Calculated properties

| formula | system | method | remark | result |
|---|---|---|---|---|
| interstitial H near the interface of SiO$_2$ with the ±c faces of 4H-SiC | 2.0 Å into the amorphous SiO2 from interface 2, the C face, (000-1), of 4H-SiC against SiO2, bonded to 1 O at charge +1, bonded to 1 C at charge -1 | r2SCAN | one site in one model; the H stays a proton, with its electrons on the stack's own atoms; its depth differs with its charge; the same calculation in HSE06 missed its lab check | effective U for charge state 0 0.04 eV |
| N_O in amorphous In-Ga-Zn-O (In:Ga:Zn = 4:1:1) | at an O site originally bonded to In at 2.11 Å, In at 2.11 Å, In at 2.11 Å | HSE06 (relaxed in HSE06) | a learned potential made the glass; not checked against measurements, and a related check on crystals missed; one site in one model; may include the glass's own relaxation | correlation energy U including structural relaxation 0.42 eV |
| near-interface oxygen vacancy in a-Al$_2$O$_3$/a-SiO$_2$ | 2.1 Å into the amorphous Al2O3 from interface 1, at a site bonded to 3 Al | HISS | one site in one model; an unsure charge correction; a lower structure may be missing; the same calculation in HSE06 missed its lab check | effective U for charge state +1 -0.93 eV |
| O vacancy near the interface in HfO$_2$/SiO$_2$/Si(001) | 2.1 Å into the amorphous SiO2 from interface 2, the first interface of SiO2 with HfO2, at a site bonded to 2 Si | r2SCAN | one site in one model; includes a wider rearrangement of the stack; not converged with the cell's size; the same calculation in HSE06 missed its lab check | effective U for charge state +1 -0.87 eV |
| N-doped amorphous In-Zn-O (one N_O, In:Zn = 1:5) | at an O site originally bonded to Zn at 2.02 Å, Zn at 2.04 Å, Zn at 2.05 Å, In at 2.30 Å | DD-PBE0 | a learned potential made the glass; not checked against measurements, and a related check on crystals missed; a single hole may be bound too weakly; one site in one model | correlation energy U including structural relaxation -0.56 eV |
| N-doped amorphous In-Ga-O (one N_O, In:Ga = 1:1) | at an O site originally bonded to In at 2.05 Å, In at 2.06 Å, In at 2.09 Å | HSE06 | a learned potential made the glass; not checked against measurements, and a related check on crystals missed; a single hole may be bound too weakly; one site in one model | correlation energy U including structural relaxation -0.11 eV |
| O_i in amorphous InGaZnO$_4$ with a low mass density of 5.53 g/cm³ | at a site where it rests at charge 0 as a peroxide ion, with O bonded to Zn at 1.89 Å, In at 2.10 Å, and O bonded to Ga at 1.88 Å, Zn at 2.13 Å | DD-PBE0 | a learned potential made the glass; not checked against measurements, and a related check on crystals missed; a single hole may be bound too weakly; one site in one model; includes a lasting rearrangement of the glass | correlation energy U including structural relaxation -0.73 eV |
| a Ga dangling bond (backed by three N) near the interface of HfO2 on GaN(0001) | 0.7 Å into the GaN from interface 1, the Ga face, (0001), of GaN against HfO2 | r2SCAN | one site in one model; the same calculation in HSE06 failed its lab check on Si and SiC | effective U for charge state 0 0.50 eV |
| an O vacancy near the interface of SiO2 on the polar faces of GaN | 1.8 Å into the amorphous SiO2 from interface 2, the N face, (000-1), of GaN against SiO2, at a site bonded to 1 Ga + 1 Si | HSE06 | one site in one model; the defect moves or rebonds away from this site; not converged with the cell's size; this method missed its lab check | effective U for charge state +1 -1.39 eV |
| N_O in amorphous In-Ga-Zn-O (In:Ga:Zn = 2:1:2) | at an O site originally bonded to Zn at 2.03 Å, Zn at 2.08 Å, In at 2.11 Å, In at 2.25 Å | DD-PBE0 | a learned potential made the glass; not checked against measurements, and a related check on crystals missed; a single hole may be bound too weakly; one site in one model | correlation energy U including structural relaxation -0.04 eV |
| O-O dimer formed by self-trapped holes (peroxide, defect charge +2) in an amorphous oxide with cation ratio In:Ga:Zn = 10:1:1 | on atoms within a few Å of an O site at the top of the valence band, originally bonded to Zn at 1.91 Å, In at 2.09 Å, In at 2.11 Å | r2SCAN | a learned potential made the glass; not checked against measurements, and a related check on crystals missed; a single hole may be bound too weakly; one site in one model; a lower form of another sort isn't counted; the holes would rather be in the valence band | correlation energy U including structural relaxation -0.29 eV |
| H interstitial near the interface of pseudomorphic Al$_{0.25}$Ga$_{0.75}$N with GaN(0001) | 0.1 Å into the Al0.25Ga0.75N from interface 2, the N face, (000-1), of GaN against Al0.25Ga0.75N, bonded to 1 Ga + 1 N at charge +1, bonded to 1 Al + 2 Ga at charge -1 | r2SCAN | one site in one model; its depth differs with its charge; the same calculation in HSE06 missed its lab check | effective U for charge state 0 -1.54 eV |
| interstitial molecular O$_2$ in amorphous indium gallium oxide (In:Ga = 3:1) | at a site beside a void where it rests at charge 0 as a triplet O2 molecule, with O bonded to no metal, and O bonded to In at 2.49 Å | r2SCAN | a learned potential made the glass; not checked against measurements, and a related check on crystals missed; one site in one model; in a larger cell the conduction band may take its electrons | correlation energy U including structural relaxation 0.24 eV |
| O-O dimer formed by self-trapped holes (peroxide, defect charge +2) in an amorphous oxide with cation ratio In:Ga:Zn = 5:1:3 | mean over sites at the top of the valence band | HSE06 (relaxed in HSE06) | a learned potential made the glass; not checked against measurements, and a related check on crystals missed | correlation energy U including structural relaxation -0.50 eV |
| oxygen interstitial (O_i) in amorphous Ga-Zn oxide with Ga:Zn = 1:5 | at a site where it rests at charge 0 as a peroxide ion, with O bonded to Ga at 1.93 Å, Zn at 2.03 Å, Zn at 2.18 Å, and O bonded to Zn at 2.07 Å, Ga at 2.25 Å | HSE06 (relaxed in HSE06) | a learned potential made the glass; not checked against measurements, and a related check on crystals missed; one site in one model | correlation energy U including structural relaxation -0.06 eV |
| interstitial O in amorphous In-Ga oxide (In:Ga = 1:5) | at a site where it rests at charge 0 as a peroxide ion, with O bonded to Ga at 1.88 Å, In at 2.13 Å, and O bonded to Ga at 1.86 Å | HSE06 (relaxed in HSE06) | a learned potential made the glass; not checked against measurements, and a related check on crystals missed; one site in one model; includes a lasting rearrangement of the glass | correlation energy U including structural relaxation -0.79 eV |